With transition-state theory with Eckart tunneling on PBE0-D3(BJ)//ωB97X-D3(BJ) (ωB97X-V for some structures), we obtain for the gas-phase reaction MoOCl4 + B(OH)(OSiH3)2 → Mo(OB(OSiH3)2)(OH)Cl4 (second reactant: a molecular model of boron's hydroxyl; surface modeled: silica) (remark: not checked against measurements) a log10 of the high-pressure-limit rate constant (cm³ molecule⁻¹ s⁻¹) at 100 °C of -30.7, a log10 of the high-pressure-limit rate constant (cm³ molecule⁻¹ s⁻¹) at 200 °C of -27.7, a log10 of the high-pressure-limit rate constant (cm³ molecule⁻¹ s⁻¹) at 300 °C of -25.6 and a log10 of the high-pressure-limit rate constant (cm³ molecule⁻¹ s⁻¹) at 400 °C of -24.2. Calculations on a freestanding 0.37-nm-thick (111)-oriented thin film of TiN (No. 225) (thickness 3 atomic layers, two Ti-terminated surfaces, T = 300 K, I ∥ [10-1]) with DFT (r2SCAN) (remark: not checked against measurements; magnetic here, unlike the bulk, perhaps spuriously) yield a ballistic Landauer conductance per width of 5.61 G₀/nm, a ballistic conductance per unit cross-sectional area of 1.18 ×10¹⁵ S/m², a ballistic conductance per unit area relative to bulk of 0.943, a σ/σ_bulk in the constant relaxation time approximation with τ = τ_bulk of 0.365 and a percentage of ballistic conductance from the spin channel that dominates transport of 50 %. Calculations on the Σ5 (001) twist grain boundary in diamond-cubic Si with hybrid DFT (HSE06) (remark: not checked against measurements) yield a work of separation, W_sep of 2.65 J/m^2. With harmonic transition-state theory on optB88-vdW//rev-vdW-DF2, we obtain for OSiO(ads) → SiO(ads) + O(ads) on NiAl(110) with mixed Al/Ni termination (remark: the same calculation in rev-vdW-DF2 missed its lab check on barriers) a log10 kf(200 °C) in s⁻¹ of 4.6, a log10 kf(300 °C) in s⁻¹ of 6.0, a log10 kf(400 °C) in s⁻¹ of 7.1 and a base-10 logarithm of the per-site reverse rate constant in s⁻¹ at 300 °C and unit coverages of 11.7. Calculations on the gas-phase dissociation GeH2Me⁻ → GeH2 + CH3⁻ with ωB97M-V//ωB97X-D3(BJ) (remark: not checked against measurements) yield a dissociation energy at 0 K of 3.45 eV. Calculations on cleavage of iodine from surface-bound MoO₂I₂, with MoO₂I and I both staying adsorbed, on tetragonal MoSi₂(112) terminated by silicon with optB88-vdW//rev-vdW-DF2 (remark: this method puts whole depositions too far uphill; the surface itself rearranges) yield a surface reaction energy ΔE, each adsorbate in its own cell of -1.01 eV. With r2SCAN-D4/SMD//B3LYP-D4, we obtain for the aqueous cleavage of the Si-C bond of Si(OH)3-CH3 (a cluster model of a low-k organosilicate) by two HF (3 further explicit waters, etchant at 1 mol/L, its parts already together, associative path) (remark: this method missed its lab check) a relative Gibbs energy of the pre-reactive complex (25 °C, separated reactants as zero) of 15.1 kJ/mol, a Gibbs free energy of the first transition state (Si-F bond formation) relative to the separated reactants at 25 °C of 63.2 kJ/mol, a G(adduct intermediate) − G(separated reactants) at 25 °C of 54.7 kJ/mol, a G_rel of TS2 (Si–C scission + 2 H transfers, 25 °C, zero at isolated reactants) of 146.9 kJ/mol and a ΔGPC relative to isolated reactants (T = 25 °C) of -95.2 kJ/mol. Calculations on a sodium-on-carbon substitution in zinc-blende SiC with hybrid DFT (HSE06) (remark: a less sure level) yield a (3+/2+) defect level above the top of the valence band of 1.13 eV and a (3+/2+) defect level below the bottom of the conduction band of 1.10 eV. With r2SCAN ΔSCF on r2SCAN+rVV10 geometries, we obtain for a surface Ru atom (bonded to 9 Ru, and to 2 C of the adsorbate; 1.1 Å below the adsorbate-free surface's top heavy atom) beside intact adsorbed C2H4 on O(2×2)/Ru(0001) surface with hcp-site O at 1/4 ML coverage (adsorbed at an areal density of 0.99/nm²) a Ru 3d5/2 core-level binding energy relative to EF (calibrated against one experimental peak) of 279.62 eV, a Ru 3d5/2 BE shift from the substrate signal of -0.38 eV, an initial-state contribution to the Ru 3d5/2 core-level shift relative to the substrate peak of -0.40 eV and a ΔBE_final(Ru 3d5/2) vs. substrate peak of 0.02 eV. With rev-vdW-DF2, we obtain for Mo(CH₃NCH₂)(N(CH₃)₂) adsorbed on the Mo (110) facet (remark: this method missed its lab check) an E_f (vs. Mo(s), CH₄(g), NH₃(g), H₂(g)) of 1.69 eV. Calculations on Ir–Cl bond scission in IrCl* to give Ir* and Cl* on I-modified Ir(111) (5.8 I adatoms per nm²) (1.03 nm² surface supercell) with harmonic transition-state theory on rev-vdW-DF2 (remark: this method missed its lab check on clean surfaces' barriers) yield a log10 kf(200 °C) in s⁻¹ of 7.5, a log10 kf(300 °C) in s⁻¹ of 8.4, a log10 kf(400 °C) in s⁻¹ of 9.0 and a base-10 logarithm of the per-site reverse rate constant in s⁻¹ at 300 °C and unit coverages of 6.0. With HSE06 on r2SCAN+rVV10 geometries, we obtain for Pca2₁ HfO₂ with 12.5% Al on cation sites and compensating vacancies on 3.12% of O sites, dopants filling adjacent cation planes perpendicular to the b axis in turn (free of stress, Hf₂₈Al₄O₆₂ per cell, coherent 180° polarization switching through the tetragonal (t) phase) (remark: the tetragonal structure is distorted) a theoretical E_gap (at the transition state) of 5.41 eV.